Simulation summary

crystal; space group; case; theory; result
Al2CTe (11-20) surface; R3m, no. 160; thickness t = 10.8 Å; GGA-PBEsol; "mean NN distance 2.105 Å; slab thickness d between the centres of the outermost atoms 10.37 Å; minimum nearest-neighbour distance 1.856 Å"
ordered Zr0.5Ti0.5N (010) surface; Pmmn, no. 59; thickness t = 8.8 Å; GGA-PBEsol; "mean NN distance 2.110 Å; slab thickness d between the centres of the outermost atoms 6.734 Å; minimum nearest-neighbour distance 2.021 Å"
ScCd3; P63/mmc; (0001) surface, 4.8 Å film; r2SCAN meta-GGA; "mean NN distance 2.969 Å; slab thickness d between the centres of the outermost atoms 2.896 Å; minimum nearest-neighbour distance 2.969 Å"
BiSb3S2Te4 (010) surface; Cm, no. 8; thickness t = 8.3 Å; DFT-LDA; "mean NN distance 2.667 Å; slab thickness d between the centres of the outermost atoms 11.29 Å; minimum nearest-neighbour distance 2.439 Å"
CuAl7 (010) surface; Cmmm, no. 65; thickness t = 11.5 Å; GGA-PBE; "mean NN distance 2.712 Å; slab thickness d between the centres of the outermost atoms 11.22 Å; minimum nearest-neighbour distance 2.663 Å"
CoNiSi4 (101) surface; P4/mmm, no. 123; thickness t = 12.3 Å; GGA-PBEsol; "mean NN distance 2.286 Å; slab thickness d between the centres of the outermost atoms 10.64 Å; minimum nearest-neighbour distance 2.253 Å"
alpha-PbO2-type GeO2 (100) surface; -; thickness t = 6.6 Å; GGA-PBE; "mean NN distance 1.842 Å; slab thickness d between the centres of the outermost atoms 6.378 Å; minimum nearest-neighbour distance 1.783 Å"
ThSbTe (100) surface; P4/nmm, no. 129; thickness t = 4.4 Å; r2SCAN meta-GGA; "mean NN distance 3.176 Å; slab thickness d between the centres of the outermost atoms 3.506 Å; minimum nearest-neighbour distance 3.148 Å"
InP; -; (001) film, about 14 Å thick, with B for the outermost In; GGA-PBE; "mean NN distance 2.339 Å; z_max − z_min of the atomic positions 10.65 Å; first-neighbor distance from a substitutional site to the film's host atoms 1.905 Å"
CoCu (100) surface; C2/m, no. 12; thickness t = 16.2 Å; GGA-PBEsol; "mean NN distance 2.399 Å; slab thickness d between the centres of the outermost atoms 14.31 Å; minimum nearest-neighbour distance 2.341 Å"
AuAlS3 (010) surface; Cc, no. 9; thickness t = 5.6 Å; GGA-PBEsol; "mean NN distance 2.248 Å; slab thickness d between the centres of the outermost atoms 3.869 Å; minimum nearest-neighbour distance 2.146 Å"
TaIrTe4; Pmn21; sheet, 1 layer; PBE+D3(BJ); "mean NN distance 2.702 Å; z_max − z_min of the atomic positions 4.044 Å; lattice parameter along the a axis 3.744 Å; lattice parameter b 12.40 Å"
zinc-blende ZnS; F-43m; (110) surface, 5.7 Å film; r2SCAN meta-GGA; "mean NN distance 2.275 Å; slab thickness d between the centres of the outermost atoms 4.041 Å; minimum nearest-neighbour distance 2.252 Å"
CsCl-type CsI (110) surface; -; thickness t = 15.9 Å; GGA-PBEsol; "mean NN distance 3.874 Å; slab thickness d between the centres of the outermost atoms 12.75 Å; minimum nearest-neighbour distance 3.845 Å"
InI; -; film, in (010) orientation,, t ≈ 12 Å, outermost In atoms replaced with Na; GGA-PBEsol; "mean NN distance 3.173 Å; z_max − z_min of the atomic positions 9.431 Å; first-neighbor distance from a substitutional site to the film's host atoms 3.001 Å"
cubic K2PtBr6 (111) surface; -; thickness t = 6.1 Å; r2SCAN meta-GGA; "mean NN distance 2.688 Å; slab thickness d between the centres of the outermost atoms 2.890 Å; minimum nearest-neighbour distance 2.489 Å"
In3Se2S; Cm, no. 8; ultrathin sheet, 1-layer-thick film; PBE+D3(BJ); "mean NN distance 2.600 Å; z_max − z_min of the atomic positions 5.485 Å; lattice parameter along the a axis 3.976 Å; lattice parameter b 20.63 Å"
SnPtS2Se2; C2/m; sheet, 2 layers; PBE+D3(BJ); "mean NN distance 2.483 Å; z_max − z_min of the atomic positions 8.853 Å; mean layer spacing 5.700 Å"
AlTaTe4; P2/m, no. 10; ultrathin sheet, 1-layer-thick film; PBE+D3(BJ); "mean NN distance 2.768 Å; z_max − z_min of the atomic positions 3.520 Å; lattice parameter along the a axis 3.644 Å; lattice parameter b 6.845 Å"
HfO2 (010) surface; P21212, no. 18; thickness t = 7.7 Å; GGA-PBEsol; "mean NN distance 1.990 Å; slab thickness d between the centres of the outermost atoms 6.931 Å; minimum nearest-neighbour distance 1.911 Å"
RuNiGeSi (001) surface; P21, no. 4; thickness t = 14.1 Å; GGA-PBEsol; "mean NN distance 2.369 Å; slab thickness d between the centres of the outermost atoms 13.22 Å; minimum nearest-neighbour distance 2.273 Å"
InBi (001) surface; P4/nmm, no. 129; thickness t = 10.0 Å; GGA-PBE; "mean NN distance 3.102 Å; slab thickness d between the centres of the outermost atoms 8.710 Å; minimum nearest-neighbour distance 3.079 Å"
ScAlO3 (11-20) surface; R3c, no. 161; thickness t = 7.7 Å; GGA-PBE; "mean NN distance 1.895 Å; slab thickness d between the centres of the outermost atoms 6.720 Å; minimum nearest-neighbour distance 1.814 Å"
RuCoSi2 (001) surface; P21, no. 4; thickness t = 4.6 Å; GGA-PBEsol; "mean NN distance 2.340 Å; slab thickness d between the centres of the outermost atoms 3.041 Å; minimum nearest-neighbour distance 2.272 Å"
Tl2VCS (11-20) surface; P-6m2, no. 187; thickness t = 3.4 Å; DFT-LDA; "mean NN distance 2.271 Å; slab thickness d between the centres of the outermost atoms 2.002 Å; minimum nearest-neighbour distance 1.796 Å"
Ga2NAs (11-20) surface; R3m, no. 160; thickness t = 3.6 Å; GGA-PBEsol; "mean NN distance 2.007 Å; slab thickness d between the centres of the outermost atoms 2.723 Å; minimum nearest-neighbour distance 1.851 Å"
RuCoGeSi (100) surface; P21, no. 4; thickness t = 13.9 Å; GGA-PBEsol; "mean NN distance 2.356 Å; slab thickness d between the centres of the outermost atoms 12.26 Å; minimum nearest-neighbour distance 2.308 Å"
AuAl (010) surface; P21/m, no. 11; thickness t = 3.5 Å; GGA-PBE; "mean NN distance 2.480 Å; slab thickness d between the centres of the outermost atoms 1.512 Å; minimum nearest-neighbour distance 2.480 Å"
NaCl-type ScS (110) surface; -; thickness t = 7.3 Å; r2SCAN meta-GGA; "mean NN distance 2.539 Å; slab thickness d between the centres of the outermost atoms 5.691 Å; minimum nearest-neighbour distance 2.463 Å"
Si6C3SnGe2 (010) surface; Cm, no. 8; thickness t = 5.4 Å; GGA-PBE; "mean NN distance 2.016 Å; slab thickness d between the centres of the outermost atoms 4.493 Å; minimum nearest-neighbour distance 1.788 Å"
ilmenite-type ZnTiO3; R-3; (0001) surface, 14.1 Å film; GGA-PBE; "mean NN distance 1.907 Å; slab thickness d between the centres of the outermost atoms 12.13 Å; minimum nearest-neighbour distance 1.865 Å"
RhPd2; -; film, in (0001) orientation,, ~14 Å slab cut parallel to {111} of the cubic parent structure, with Pt occupying the outermost Pd sites; GGA-PBE; "mean NN distance 2.737 Å; z_max − z_min of the atomic positions 11.22 Å; first-neighbor distance from a substitutional site to the film's host atoms 2.759 Å"